First-principles data

compound & space group & system & functional & result \\
\hline
Al2Li2Mg3Se5Te2 & P-3m1, #164 & - & r2SCAN+rVV10 & mass per unit volume 3.96 g/cm3; ΔE vs. competing phases 82 meV/atom; E_coh per atom 3.62 eV atom⁻¹ \\
ZrTaC2 (zirconium tantalum carbide) & Fd-3m, #227 & - & r2SCAN & mass per unit volume 10.26 g/cm3; ΔE vs. competing phases -18 meV/atom; E_coh per atom 8.12 eV atom⁻¹; D(E_F) 0.27 per eV per atom \\
Cu3Mg16O19 (copper magnesium oxide) & R-3, #148 & - & r2SCAN+U & mass per unit volume 4.14 g/cm3; ΔE vs. competing phases 24 meV/atom \\
LaPd4As2 (lanthanum palladium arsenide) & P4_2/mnm, #136 & - & r2SCAN & mass per unit volume 9.50 g/cm3; ΔE vs. competing phases -9 meV/atom; E_coh per atom 4.55 eV atom⁻¹; D(E_F) 0.60 per eV per atom \\
Sc3Mo2Pb2B8 & P-6m2 & - & r2SCAN & mass per unit volume 7.41 g/cm3; E_coh per atom 5.80 eV atom⁻¹; D(E_F) 0.357 per eV per atom \\
Li2Mo3SSe3 & P1, #1 & - & r2SCAN+rVV10 & mass per unit volume 5.85 g/cm3; ΔE vs. competing phases 5 meV/atom; E_coh per atom 4.53 eV atom⁻¹ \\
Sc3Ti4WN8 (scandium titanium tungsten nitride) & R-3m, #166 & treated as non-magnetic & r2SCAN & mass per unit volume 6.39 g/cm3; E_coh per atom 6.62 eV atom⁻¹; D(E_F) 0.385 per eV per atom \\
Ag4AuGa3O32S8 & C2/m, #12 & - & r2SCAN & mass per unit volume 4.40 g/cm3; E_coh per atom 4.17 eV atom⁻¹ \\
SrY2Al2O7 (strontium yttrium aluminum oxide) & I4/mmm, #139 & - & r2SCAN+rVV10 & mass per unit volume 5.42 g/cm3; ΔE vs. competing phases -15 meV/atom; E_coh per atom 6.78 eV atom⁻¹ \\
NiGaSn & R-3m & - & r2SCAN & mass per unit volume 7.92 g/cm3; ΔE vs. competing phases 58 meV/atom; E_coh per atom 3.81 eV atom⁻¹; D(E_F) 0.32 per eV per atom \\
CsWS3 (cesium tungsten sulfide) & Immm, #71 & - & r2SCAN+rVV10 & mass per unit volume 4.44 g/cm3; ΔE vs. competing phases 127 meV/atom; E_coh per atom 4.68 eV atom⁻¹ \\
Rh4Ti3Te4 (rhodium titanium telluride) & I-42m, #121 & - & r2SCAN+rVV10 & mass per unit volume 7.87 g/cm3; ΔE vs. competing phases -70 meV/atom; E_coh per atom 5.19 eV atom⁻¹ \\